Calculated properties

Within LAK on r2SCAN geometries, an O atom (bonded to 3 In; 3.19 Å from the defect) at an O vacancy (charge 0; the missing O was bonded to 2 In and 1 Zn; nearest metals In at 1.7 Å, In at 1.9 Å, Zn at 2.1 Å, In at 3.4 Å and In at 3.5 Å) in amorphous multicomponent oxide with In, Ga and Zn cations in a mole ratio of 10:1:1 (remark: such values missed their lab check; a learned potential made the glass; it may ionize in a larger cell) is found to have a ¹⁷O NMR quadrupolar coupling parameter C_Q of -3.49 MHz.

An O atom (bonded to 1 In, 1 Ga and 2 Zn at 2.01 to 2.21 Å) in amorphous multicomponent oxide with In, Ga and Zn cations in a mole ratio of 1:3:2 (pristine, quenched model 4) was studied in r2SCAN with semicore states (remark: such values missed their lab check; a learned potential made the glass), where its ¹⁷O NMR quadrupolar coupling parameter C_Q equals -2.43 MHz.

An O atom (bonded to 1 In and 3 Zn; 3.95 Å from the defect) at interstitial H (charge -1; as a hydroxyl; nearest metals Zn at 2.4 Å, In at 2.6 Å, In at 2.6 Å, In at 2.9 Å and Zn at 3.2 Å) in low-density amorphous structure of InGaZnO4 at 4.75 grams per cubic centimetre was studied in DFT (r2SCAN) (remark: such values missed their lab check; a learned potential made the glass; it may ionize in a larger cell; metals trap two of the electrons, and in HSE06 such forms are almost never as stable as charge +1), where its ¹⁷O NMR quadrupolar coupling parameter C_Q equals 3.88 MHz and its EFG asymmetry parameter η equals 0.75.

Within HSE06 on r2SCAN geometries, an O atom (bonded to 2 Ga and 1 Zn; 3.17 Å from the defect) at interstitial H (charge +1; as a hydroxyl; nearest metals Zn at 2.2 Å, Zn at 2.4 Å, Zn at 2.5 Å, Ga at 2.7 Å and Zn at 2.9 Å) in a-GaZnO (Ga:Zn = 2:1) (remark: such values missed their lab check; a learned potential made the glass) is found to have a ¹⁷O NMR quadrupolar coupling parameter C_Q of 6.06 MHz.

Within r2SCAN with semicore states, an O atom (bonded to 3 Ga at 1.84 to 2.02 Å) in a-GaZnO (Ga:Zn = 5:1) (pristine, quenched model 1) (remark: such values missed their lab check; a learned potential made the glass) is found to have a ¹⁷O NMR quadrupolar coupling parameter C_Q of -5.36 MHz.

Within LAK on r2SCAN geometries, an O atom (bonded to 3 In and 1 Zn; to 4 In and 1 Zn without the defect; 3.54 Å from the defect) at an O vacancy (charge 0; the missing O was bonded to 4 In; nearest metals In at 1.5 Å, In at 2.1 Å, In at 2.2 Å, In at 2.6 Å and Zn at 3.7 Å) in amorphous In-Ga-Zn oxide (In:Ga:Zn = 5:1:6) (remark: such values missed their lab check; a learned potential made the glass) is found to have a ¹⁷O NMR quadrupolar coupling parameter C_Q of 1.58 MHz.

An O atom (bonded to 4 Zn; 3.37 Å from the defect) at an O vacancy holding one H (charge +1; as H on metal; the missing O was bonded to 4 Zn; nearest metals Zn at 1.8 Å, Zn at 1.9 Å, Zn at 1.9 Å, Zn at 2.7 Å and Ga at 3.8 Å) in a-GaZnO (Ga:Zn = 1:5) was studied in LAK on r2SCAN geometries (remark: such values missed their lab check; a learned potential made the glass), where its ¹⁷O NMR quadrupolar coupling parameter C_Q equals -2.81 MHz.

Within LAK on r2SCAN geometries, an O atom (bonded to 4 In at 2.11 to 2.24 Å) in amorphous multicomponent oxide with In, Ga and Zn cations in a mole ratio of 5:1:3 (pristine, quenched model 1) (remark: such values missed their lab check; a learned potential made the glass; the sign means little, as η is near 1) is found to have a ¹⁷O NMR quadrupolar coupling parameter C_Q of 1.65 MHz.